Computed values

We ran LDA on the LiAuSn2(10-10) surface (P-3m1) (film thickness 11.2 Å) and found that its E_surf is 0.79 J m⁻². When the ordered Cd0.5Hg0.5Se(11-20) surface (P3m1) (film thickness 8.8 Å) is calculated with PBE+D3(BJ) (remark: doubtful: it includes the strain energy of another functional's geometry), the E_surf is 0.33 J m⁻². We ran PBEsol on the SrH2(110) surface (Fm-3m) (film thickness 10.4 Å) (remark: doubtful: it includes the strain energy of another functional's geometry) and found that its E_surf is 0.53 J m⁻². We ran rigid-ion Morse (force field) on the (100) surface of θ-Al2O3 (C2/m) (17.4 Å film) and found that its E_surf is 1.73 J m⁻². Experiment gives Al2O3 (phase not stated) a mean surface energy of 0.905 J/m² (face).